First-principles data

Calculations on Pt-site Ir in free-standing 1T-PtSe$_2$ single layer with r2SCAN+rVV10 (remark: not checked against measurements) yield a formation energy when neutral (from fcc Ir and fcc Pt) of 0.91 eV.

With r2SCAN+rVV10, we obtain for substitutional defect Ru_Mo in an unsupported 2H-MoSe$_2$ sheet one monolayer thick (remark: a lower bound, as the guest's own compounds aren't counted; not checked against measurements) a neutral defect formation energy under Mo-rich conditions, with μ_Ru referenced to hcp Ru of 2.33 eV and a neutral defect formation energy under Se-rich conditions, with μ_Ru referenced to hcp Ru of 0.29 eV.